## Mg<sub>2</sub>Cd<sub>4</sub>S<sub>2</sub>Te<sub>3</sub>Se (C2)
PET-OMat-S (machine-learned potential) results
volume: 25.2 Å³ per atom

## (11-20)-oriented HfTeH<sub>2</sub> surface (R3m), 7.1 Å film
LAK results
remark: doubtful: it includes the strain energy of another functional's geometry
surface energy: 0.42 J/m²

## (100)-oriented HfRhSi surface (Pnma), 12.9 Å film
DFT (PBEsol) results
surface energy: 2.81 J/m²

## TaTi<sub>2</sub>Nb<sub>3</sub>Pt<sub>2</sub> (C2)
PBEsol+DMFT results
largest lasting moment of a d shell in the paramagnet: 0.107 μB
largest instantaneous moment of a d shell: 1.750 μB
mass enhancement of the quasiparticles: 1.109

## Fe<sub>3</sub>PtPdNi<sub>3</sub> (P4mm), point defect Ag<sub>Pd</sub>, 1 in 4
SOGGA11 results
density of states within about 0.4 eV of the Fermi level: 1.118 states/eV per atom
spin polarisation near the Fermi level: -43.62 %
net spin moment of the cell: 42.98 μB
largest spin moment on one atom: 2.849 μB

## Ba<sub>2</sub>AgO<sub>6</sub>I (R-3), point defect Te<sub>I</sub>, 1 in 4
hybrid DFT (HSE06) results
theoretical widest gap near the Fermi level: 1.544 eV
theoretical gap between filled and empty levels: 0.000 eV

## Ag<sub>9</sub>In<sub>2</sub>Bi (P4/mmm), point defect In<sub>i</sub><sup>×</sup>, 24-atom cell, from the pure elements
DFT (r2SCAN) results
remark: doubtful: the cell, or its vacuum, may be too small for this result
formation energy: 1.87 eV

## WMo5Ir4Pt2 (Pmm2), neutral Pt-on-Mo antisite (site 3 of 5), 48-atom cell, from the pure elements
r²SCAN+SOC results
remark: doubtful: it includes the strain energy of another functional's geometry
formation energy: 0.16 eV

## (010)-oriented LiCrGe<sub>2</sub>O<sub>6</sub> surface (C2/c), 8.5 Å film
PBEsol+SOC results
remark: doubtful: it includes the strain energy of another functional's geometry
surface energy: 1.75 J/m²

## Mg2Zn3SSe4 (R3m)
HSEsol results
theoretical widest gap near the Fermi level: 2.560 eV
theoretical gap between filled and empty levels: 2.560 eV

## Sc<sub>2</sub>BiSbTe<sub>6</sub> (Pm), 2D slab, 2 layers
DFT-LDA results
theoretical smallest direct gap: 0.200 eV

## HfNiP (Pnma), point defect Y<sub>Hf</sub>, 1 in 8
N12 results
density of states within about 0.4 eV of the Fermi level: 0.486 states/eV per atom

## HfZr<sub>12</sub>Zn<sub>3</sub> (P4/mmm), point defect Va<sub>Zr</sub><sup>×</sup> (site 2 of 5), 32-atom cell
DFT (PBEsol) results
density of states within about 0.4 eV of the Fermi level: 1.052 states/eV per atom

## YZrGe (P4/nmm), (100) surface, 16.5 Å film
vdW-DF-cx results
density of states within about 0.2 eV of the Fermi level: 1.045 states/eV per atom

## (100)-oriented BaSnNb<sub>2</sub>O<sub>8</sub> surface (C2/m), 9.0 Å film
vdW-DF3-opt2 results
ionization energy: 6.22 eV

## Na<sub>2</sub>GeS<sub>3</sub> (P2<sub>1</sub>/c), point defect Ga<sub>Ge</sub>, 25% Ga
DFT (r2SCAN) results
lattice constant a: 6.848 Å
lattice constant b: 15.30 Å
lattice constant c: 5.810 Å
mean distance from the doped site to its 4 nearest neighbours: 2.273 Å
change in volume per atom: -0.188 %

## HfAgZn (P-6m2)
DFT (r2SCAN) results
density of states within about 0.2 eV of the Fermi level: 0.558 states/eV per atom
mean Fermi velocity: 5.212 10⁵ m/s

## SrAg<sub>3</sub>Al<sub>2</sub> (P6/mmm), point defect Mg<sub>Ag</sub>, 1 in 18
hybrid DFT (HSE06) results
substitution energy: 0.14 eV

## (10-10)-oriented ThPtAl surface (P-62m), 6.2 Å film
DFT (PBEsol) results
density of states within about 0.2 eV of the Fermi level: 0.994 states/eV per atom

## Pt<sub>6</sub>Ni<sub>2</sub>Al, (001)-oriented film, about 8 Å thick (on the ordered crystal's own axes), with Pd for the outermost Pt
DFT-LDA results
magnetic moment: 0.00 μB per atom

## Li<sub>2</sub>HfBr<sub>6</sub> (P-31m), point defect Va<sub>Br</sub><sup>×</sup>, 27-atom cell
rev-vdW-DF2 results
mean outward shift of the defect site's first shell of neighbours: 0.325 Å
largest shift of a host atom: 0.455 Å

## Mn5Si3-type Y<sub>5</sub>Si<sub>3</sub>, point defect K<sub>Y</sub> (15-fold site), 1 in 20
DFT (PBEsol) results
density of states within about 0.4 eV of the Fermi level: 0.681 states/eV per atom

## Ti2PtPdGa2 (P-6m2)
DFT (r2SCAN) results
remark: doubtful: the k-mesh, or the interpolation on it, may be too coarse
lattice constant a: 4.397 Å
lattice constant c: 5.421 Å

## GaAlS<sub>3</sub> (R32), point defect Va<sub>Al</sub><sup>×</sup>, 70-atom cell, from the pure elements
PET-OMat-S (machine-learned potential) results
formation energy: 4.65 eV

## Zr<sub>2</sub>WMoC<sub>4</sub> (P2/m), point defect Zr<sub>W</sub><sup>×</sup>, 32-atom cell
DFT (PBEsol) results
density of states within about 0.4 eV of the Fermi level: 0.327 states/eV per atom

## Co<sub>6</sub>HfSi<sub>4</sub> (P-6m2)
DFT (PBEsol) results
volume: 11.5 Å³ per atom

## Na3AlF6 (P21/c), neutral Na vacancy (8-fold site), 40-atom cell
DFT (r2SCAN) results
mean outward shift of the defect site's first shell of neighbours: 0.135 Å
largest shift of a host atom: 0.177 Å

## CaAuBi (F-43m), Lu substituting for Ca, 1 in 8
DFT (r2SCAN) results
density of states within about 0.4 eV of the Fermi level: 0.217 states/eV per atom

## Ta<sub>10</sub>Ga<sub>6</sub>C (P-31m), point defect Ge<sub>Ga</sub>, 1 in 12
DFT (PBEsol) results
density of states within about 0.4 eV of the Fermi level: 0.429 states/eV per atom

## La2YLuO6 (R3), neutral O vacancy (site 1 of 2), 30-atom cell, from the pure elements
MACE-MPA-0 (machine-learned potential) results
formation energy: 6.32 eV

## GeTe2 (C2/c), (001) surface, 11.5 Å film
DFT (r2SCAN) results
surface energy: 0.40 J/m²

## V15W (Cmmm)
DFT (PBEsol) results
density of states within about 0.4 eV of the Fermi level: 1.538 states/eV per atom